Task: estimate the PBEsol ΔSCF on r2SCAN+rVV10 geometries result for a surface Al atom (bonded to 3 O, and to Cl of the adsorbate; 0.5 Å above the adsorbate-free surface's top heavy atom) beside reacted SnCl4 (split into Cl3Sn (on Al and O) and Cl (on Al)) on bare α-Al2O3(0001) (coverage 0.73 per nm²) (remark: its lab check passed, but had no case like this; other products may be lower).
Answer: core-level Al 2p3/2 binding-energy shift (relative to the substrate's own line) -0.70 eV